First-principles data

| Crystal | Symmetry | Case | Theory | QTAIM charge of the K atom with the defect in the +1 charge state [e] |
|---|---|---|---|---|
| ordered Mg0.5Zn0.5O | Pmc2_1, no. 26 | potassium interstitial, an ordered alloy | r2SCAN meta-GGA | 0.73 |
| zincblende aluminum antimonide | - | potassium interstitial | r²SCAN+rVV10 | 0.60 |